Computed values

When the reaction 31 Ni(tmeda)Cl2(g) + 12 SiCl4(g) + 55 H2(g) → Ni31Si12(s) + 31 tmeda(g) + 110 HCl(g) (tmeda: tetramethylethylenediamine) is calculated with ωB97M(2) with measured sublimation enthalpies and rev-vdW-DF2's formation energy of the solid (remark: the same calculation in ωB97M-V missed its lab check), the change in enthalpy on reaction, ΔH, at 298 K is 59.47 eV.
We ran ωB97M(2) with measured sublimation enthalpies on the reaction Ru(CH2CHCHCH2)(CO)3(g) + 2 N2H4(g) → Ru(s) + 4 HCN(g) + 3 CO(g) + 5 H2(g) (remark: the same calculation in ωB97M-V missed its lab check) and found that its change in enthalpy on reaction, ΔH, at 298 K is 4.69 eV.
When the reaction Ir(C2H4)2(acac)(g) + 47/4 O2(g) → Ir(s) + 9 CO2(g) + 15/2 H2O(g) (acac: acetylacetonate) is calculated with ωB97M-V with measured sublimation enthalpies (remark: this method missed its lab check), the change in enthalpy on reaction, ΔH, at 298 K is -51.82 eV.
We ran ωB97M-V with measured sublimation enthalpies on the reaction Rh(acac)3(g) + 57/4 O2(g) → Rh(s) + 9 CO2(g) + 6 CO(g) + 21/2 H2O(g) (acac: acetylacetonate) (remark: this method missed its lab check) and found that its change in enthalpy on reaction, ΔH, at 298 K is -57.26 eV.
When the reaction MoO2I2(g) + 1/2 chd(g) → Mo(s) + 1/3 C6H6(g) + CO2(g) + 2 HI(g) (chd: 1,3-cyclohexadiene) is calculated with CCSD(T) with measured sublimation enthalpies, the change in enthalpy on reaction, ΔH, at 298 K is 0.21 eV.
When the reaction Rh(CH2CHCH2)(CO)2(g) + Al(CH3)3(g) + 4/3 H2(g) → RhAl(s) + 11/9 CH3CHCH2(g) + 2 CO(g) + 7/3 CH4(g) is calculated with ωB97M(2) with measured sublimation enthalpies and rev-vdW-DF2's formation energy of the solid (remark: the same calculation in ωB97M-V missed its lab check), the change in enthalpy on reaction, ΔH, at 298 K is -3.10 eV.
We ran ωB97M(2) with measured sublimation enthalpies and rev-vdW-DF2's formation energy of the solid on the reaction 2 NiCp2(g) + 3/2 SiH3Cl(g) → Ni2Si(s) + 4 CpH(g) + 1/2 SiHCl3(g) (remark: the same calculation in ωB97M-V missed its lab check) and found that its change in enthalpy on reaction, ΔH, at 298 K is -1.54 eV.
We ran ωB97M-V with measured sublimation enthalpies and rev-vdW-DF2's formation energy of the solid on the reaction 2 CoCp(CO)2(g) + SiCl4(g) + 3 H2(g) → Co2Si(s) + 2 CpH(g) + 4 CO(g) + 4 HCl(g) (remark: this method missed its lab check) and found that its change in enthalpy on reaction, ΔH, at 298 K is 1.45 eV.